DFT results

CrTi2HfN4 [Cmmm, No. 65]
functional: PET-OMat-S (machine-learned potential)
volume per atom: 9.9 Å^3/atom

WMoO6, freestanding sheet, +0.8% in-plane biaxial strain
functional: r²SCAN
remark: doubtful
ionization potential (IP): 8.57 eV

MoCu8 [I4/mmm, No. 139]
functional: SevenNet-0 (machine-learned potential)
wavenumber of the lowest-lying optical phonon at the Brillouin zone centre (negative if imaginary): -41.87 cm-1

Ba2Zn2GeSn [P-6m2], -3% uniaxial strain along [0001]
functional: r²SCAN
density of electronic states g(E) within roughly 0.2 eV on either side of the Fermi level: 0.180 states/eV per atom
uniaxial stress σ (positive in tension): -1.470 GPa

AgSc4AlSe8 [P-42m, No. 111], ε_[100] = -2.4%, uniaxial
functional: OFR2
calculated bandgap energy: 1.77 eV

AgSn2Se3 [Immm, No. 71], (001) plane strained biaxially by -2%
functional: SevenNet-0 (machine-learned potential)
strain-induced change in total energy: 5.039 meV atom⁻¹
average in-plane normal stress (+ tensile, − compressive): -1.636 GPa

N-Nb2O5 [C2/m], +3% biaxial strain in the (100) plane, other dimensions held
functional: HSE06
CBM effective mass: 0.73 m_0
lab value: Nb2O5 (α): electron mass = 4 m_e (oxygen-deficient, n-type, Seebeck effect)

GaSb [Pa-3, No. 205]
functional: PET-OMAD-S (machine-learned potential)
Vickers hardness H_V from an empirical formula: 3.782 GPa
polycrystalline longitudinal sound velocity: 3.626 km/s
transverse acoustic velocity v_T in polycrystalline form: 2.025 km/s
Debye temperature (elastic): 226.5 K
lab value: GaSb (F-43m): longitudinal speed of sound = 4.3 km/s, transverse speed of sound = 2.52 km/s, Debye temperature = 265 K; GaSb (zincblende, F-43m): hardness = 450 kgf/mm²